{"formula": "(22-41) symmetric tilt grain boundary about the [1-100] axis in hcp Ti", "xc": "LDA + Landauer transport", "remark": "the same calculation in r2SCAN missed its lab check; its magnetic state is unsure", "spin-up resistance-area product [fΩ m²]": 1.88, "specific resistance of the spin-down channel [fΩ m²]": 1.88}
{"formula": "Co-decorated (11-22)[1-100] symmetric tilt grain boundary in hcp Ru", "case": "substituting for Ru, 4.23 solute atoms per nm²", "xc": "LDA + Landauer transport", "remark": "the same calculation in r2SCAN missed its lab check on pure metals' clean boundaries; the functionals differ widely on the added resistance; what a magnetic solute adds depends strongly on the functional; the functionals differ on the solute's moment; may not be converged; its magnetic state is unsure", "spin-up resistance-area product [fΩ m²]": 0.880, "specific resistance of the spin-down channel [fΩ m²]": 0.880}